DFT results

* amorphous SiO2 with 4.1 OH per nm², carrying the product of O-H* + Ru(dmpd)2 → O-Ru(dmpd)* + Hdmpd, reaction Ru(dmpd)* + H2 → RuH* + Hdmpd, A = 1.45 nm² per cell: HSE06-D3(BJ)//r²SCAN+rVV10 (remark: not checked against measurements; a spin crossing wasn't calculated; one patch of a glass that a learned potential made; the precursor's own reaction is doubtful; the slab has a lower form) energy barrier with respect to the adsorbed state 0.39 eV, transition-state energy relative to the separated reactants -0.18 eV
* otherwise adsorbate-free Si(001)-(2×1), reaction BCl* → B* + Cl* (decomposition of an adsorbed fragment; the group's Cl moves to a surface Si atom that is two bonds from its site) bridging the two atoms of one dimer (Si and Si), A = 2.36 nm² per surface cell: RPBE//r²SCAN+rVV10 (remark: r2SCAN+rVV10 missed its lab check on barriers) ΔE‡ 1.21 eV, E_a,rev 0.60 eV
* Si₀.₅Ge₀.₅(100) surface with OH on the Si atom and H on the Ge atom of every dimer, on alternating sides of the dimer row, etch step (*Ge)2(*GeH)Si(OH) + HBr(g) → (*Ge)2(*GeH)SiBr + H2O(g) (HBr replacing OH), reacting Si: initial d(Si-O) = 1.66 Å, d(Si-Ge) = 2.39, 2.39, 2.46 Å, 1.66 Å bond broken, 1.22 nm² supercell: RPBE//r²SCAN+rVV10 (remark: r2SCAN+rVV10 missed its lab check on barriers; one random arrangement of the alloy) reaction barrier measured from the adsorbed initial state 0.78 eV, transition-state energy relative to the separated reactants 0.69 eV, E(TS) − E(adsorbed products) 0.91 eV
* amorphous Si3N4 with 4.3 NH2 and 4.3 NH per nm², reaction N-H* + AlHMe2 → N-AlHMe* + CH4 (AlHMe2 = hydridodimethylaluminium), 1.16 nm² cell: ωB97M-V//r²SCAN+rVV10 (remark: r2SCAN+rVV10 missed its lab check on barriers; a higher saddle may lie on the way; its edge-sharing tetrahedra may be unusually reactive; one patch of a glass that a learned potential made; the slab has a lower form) energy barrier with respect to the adsorbed state 1.39 eV, transition-state energy relative to the separated reactants -0.49 eV